| Compound | System | Method | Remark | Charge-state transition level (0/-) under the CBM [eV] | Charge-state transition level (0/-) referenced to the VBM [eV] |
|---|---|---|---|---|---|
| nitrogen incorporated in place of oxygen in a low-density amorphous InGaZnO₄ network (mass density 4.75 g/cm³) | O site, originally CN = 3 with r(O–Ga) = 1.86, 1.89 Å and r(O–In) = 2.23 Å | DD-PBE0 | a learned potential made the glass; not checked against measurements, and a related check on crystals missed; a single hole may be bound too weakly; one site in one model | 1.85 | 2.41 |